Computed values

| crystal | space group | case | method | remark | result | measured |
|---|---|---|---|---|---|---|
| ε-titanium hydride | #139 | neutral hydrogen vacancy, 24-atom supercell at +1.6% (001) epitaxial strain | GGA-PBEsol | - | electronic DOS in a window of about ±0.4 eV centered on the Fermi energy 0.368 states/eV per atom | - |
| anti-Ruddlesden-Popper Ca4P2O (100) surface | - | 9.0 Å thick | r²SCAN+rVV10 | - | ionization potential 3.06 eV | - |
| alpha-tin monoxide | #129 | substitutional hydrogen impurity at the oxygen site, biaxial ε_∥ = -0.75% on (001), 25% H | r²SCAN+D3(BJ)-ATM | - | electronic DOS in a window of about ±0.4 eV centered on the Fermi energy 0.298 states/eV per atom | - |
| clausthalite (lead selenide) | - | (001) face, 9.3 Å thick | revPBE | - | calculated minimum vertical band gap 0.859 eV | bulk PbSe (rocksalt, Fm-3m): smallest direct gap = 0.29 eV (300 K, direct) |
| Ti5C2N3 | #71 | - | MACE-MPA-0 (machine-learned potential) | - | volume 9.8 Å3/atom | - |
| MgZn5S6 | #156 | substitutional gallium impurity at the zinc site (site 4 of 5), dopant: Ga, 20% | GGA-PBEsol | doubtful | a-axis length 3.906 angstrom; lattice parameter c 18.46 angstrom; mean distance between the dopant and its 4 nearest neighbours 2.356 angstrom; relative change in volume per atom 3.246 % | - |
| YScIn2N4 | #10 | - | GGA-PBEsol | doubtful: it includes the strain energy of another functional's geometry | E_f -0.89 eV/atom | - |
| MnSb2F12 | - | Sn substituting for Sb in a sheet, 25% Sn | r²SCAN+rVV10 | - | total spin moment per cell 9 Bohr magnetons; maximum local spin moment 4.062 Bohr magnetons | - |
| Sn2S3Se | #166 | - | PBE+D3(BJ) | - | volume 23.9 Å3/atom | - |
| alpha-zirconium monosilicide (100) surface | - | 7.0 Å thick | GGA-PBE | - | electronic DOS in a window of about ±0.2 eV centered on the Fermi energy 0.573 states/eV per atom | - |
| Hf2ZrW2N5 | #44 | - | DFT-LDA | - | volume 10.7 Å3/atom | - |
| Hf2CN | #164 | - | r²SCAN+SOC | - | electronic DOS in a window of about ±0.2 eV centered on the Fermi energy 0.265 states/eV per atom; average electron speed at the Fermi level 5.941 10⁵ m/s | - |